{"compound": "CdIn2O4", "space_group": "I4_1/amd, No. 141", "system": "Tl_{Cd} defect, site fraction 1/4", "method": "DD-r2SCANH", "calculated widest gap near the Fermi level [eV]": 1.575, "calculated gap between filled and empty levels [eV]": 0.000}
{"compound": "LaYCN2O2", "space_group": "P3m1, No. 156", "system": "neutral V_{La} defect, 28 atoms/cell", "method": "HSE06", "calculated widest gap near the Fermi level [eV]": 2.800, "calculated gap between filled and empty levels [eV]": 0.285, "net spin moment of the cell [μB]": 3, "largest spin moment on one atom [μB]": 0.669}
{"compound": "AgBGeO4", "space_group": "I-4, No. 82", "system": "Si_{B} defect, site fraction 1/4", "method": "PBEsol", "calculated widest gap near the Fermi level [eV]": 1.378, "calculated gap between filled and empty levels [eV]": 0.000}
{"compound": "Sn2Ge2Se3Te", "space_group": "Pm, No. 6", "method": "rVV10", "calculated widest gap near the Fermi level [eV]": 0.642, "calculated gap between filled and empty levels [eV]": 0.642}
{"compound": "SiO2", "space_group": "Pnnm, No. 58", "method": "HSE06", "calculated widest gap near the Fermi level [eV]": 7.377, "calculated gap between filled and empty levels [eV]": 7.377, "observed": "SiO2 (phase not stated): band gap = 9.0 eV (300 K)"}
{"compound": "thortveitite-type Sc2Ge2O7", "method": "MS1", "calculated widest gap near the Fermi level [eV]": 5.013, "calculated gap between filled and empty levels [eV]": 5.013}
{"compound": "B-V2O5", "method": "HSE12", "calculated widest gap near the Fermi level [eV]": 3.267, "calculated gap between filled and empty levels [eV]": 3.267, "observed": "V2O5 (Pmmn): band gap = 2.35 eV"}
{"compound": "InGaZnO4", "space_group": "R3m", "method": "HSE06", "calculated widest gap near the Fermi level [eV]": 3.035, "calculated gap between filled and empty levels [eV]": 3.035, "observed": "InGaZnO4 (R-3m): band gap = 3.5 eV (single crystal)"}
{"compound": "ordered Ge0.8125Si0.1875", "space_group": "Cm, No. 8", "method": "HISS", "calculated widest gap near the Fermi level [eV]": 1.263, "calculated gap between filled and empty levels [eV]": 1.263}
{"compound": "Ba3SSe2", "space_group": "C2/c, No. 15", "system": "neutral V_{Ba} defect (site 2 of 2), 36 atoms/cell", "method": "HSE06", "calculated widest gap near the Fermi level [eV]": 2.654, "net spin moment of the cell [μB]": 2, "largest spin moment on one atom [μB]": 0.358}
{"compound": "Sr2Zn2Sb2O", "space_group": "P6_3/mmc, No. 194", "system": "neutral Sr_{i} defect, 42 atoms/cell", "method": "HSE06", "calculated widest gap near the Fermi level [eV]": 1.000, "largest spin moment on one atom [μB]": 0.000}
{"compound": "Ba2AuInO4", "space_group": "P4/mmm", "method": "r²SCAN", "calculated widest gap near the Fermi level [eV]": 2.060, "calculated gap between filled and empty levels [eV]": 2.060}
{"compound": "Na2AgSbBr6", "space_group": "R3, No. 146", "method": "PBEsol", "calculated widest gap near the Fermi level [eV]": 1.700, "calculated gap between filled and empty levels [eV]": 1.700}
{"compound": "Mg2Pb5S4Se3", "space_group": "R3m", "system": "neutral Se interstitial, 42-atom cell", "method": "EV93", "calculated widest gap near the Fermi level [eV]": 0.862, "calculated gap between filled and empty levels [eV]": 0.862}
{"compound": "BaAg2SnS3Se", "space_group": "P1, No. 1", "system": "Hg_{Ag} defect (site 2 of 2), site fraction 1/8", "method": "HSE06", "calculated widest gap near the Fermi level [eV]": 0.791, "calculated gap between filled and empty levels [eV]": 0.000}
{"compound": "Sc3In2Al3N8", "space_group": "R3m, No. 160", "system": "Cd_{In} defect (site 2 of 2), 25% Cd doping", "method": "HISS", "remark": "doubtful: the moment doesn't fit the electron count, so bands are partly filled on this k-mesh", "calculated widest gap near the Fermi level [eV]": 0.684, "calculated gap between filled and empty levels [eV]": 0.000, "net spin moment of the cell [μB]": 0.750, "largest spin moment on one atom [μB]": 0.695}
{"compound": "K2NiPbN6O12", "space_group": "Fm-3, No. 202", "system": "neutral V_{K} defect, 44 atoms/cell", "method": "r²SCAN", "calculated widest gap near the Fermi level [eV]": 1.565, "calculated gap between filled and empty levels [eV]": 0.000}
{"compound": "BaCa2Ti2H14", "space_group": "I4/mmm", "method": "HSE06", "calculated widest gap near the Fermi level [eV]": 2.344, "calculated gap between filled and empty levels [eV]": 2.344}
{"compound": "K2BaBiH", "space_group": "P2/m, No. 10", "system": "Cs_{Ba} defect, site fraction 1/6", "method": "vdW-DF-cx", "calculated widest gap near the Fermi level [eV]": 0.584, "calculated gap between filled and empty levels [eV]": 0.000}
{"compound": "SnGe2Te3", "space_group": "Cm, No. 8", "system": "Ga_{Ge} defect (site 4 of 4), site fraction 1/12", "method": "r²SCAN", "calculated widest gap near the Fermi level [eV]": 0.441, "calculated gap between filled and empty levels [eV]": 0.000}
{"compound": "MgCd3S3Se", "space_group": "Pm", "method": "HSE06", "calculated widest gap near the Fermi level [eV]": 2.236, "calculated gap between filled and empty levels [eV]": 2.236}
{"compound": "KICl2", "space_group": "C2/c, No. 15", "system": "neutral V_{I} defect, 32 atoms/cell", "method": "HSE06", "calculated widest gap near the Fermi level [eV]": 3.100, "calculated gap between filled and empty levels [eV]": 0.067, "largest spin moment on one atom [μB]": 0.135}
{"compound": "YSc2In3Se6", "space_group": "C2/m, No. 12", "system": "Zn_{In} defect (site 1 of 2), site fraction 1/9", "method": "HSE06", "calculated widest gap near the Fermi level [eV]": 0.613, "calculated gap between filled and empty levels [eV]": 0.000}
{"compound": "MnN4H8Cl2", "space_group": "C2/m, No. 12", "system": "neutral Mn_{Cl} defect, 30 atoms/cell", "method": "HSE06", "calculated widest gap near the Fermi level [eV]": 1.338, "calculated gap between filled and empty levels [eV]": 1.017, "net spin moment of the cell [μB]": 14, "largest spin moment on one atom [μB]": 4.486}